Calculated properties

[rev-vdW-DF2] NbPt₂S₃Te₃ (space group Cm, No. 8): ΔEf = -0.41 eV atom⁻¹
[PET-MAD-S 1.6 (machine-learned potential)] Ba₆ZnIn₃Ge₄ (space group C2, No. 5): ΔEf = -0.66 eV atom⁻¹